Calculated properties

formula  symmetry  system  theory  E − E(Pm order, 60% unlike pairs) [meV atom⁻¹]
In2Ga3Al3N8 (indium gallium aluminum nitride)  Pm, monoclinic  Pm ordered phase, 67% dissimilar pairs  DFT-r2SCAN  -0.760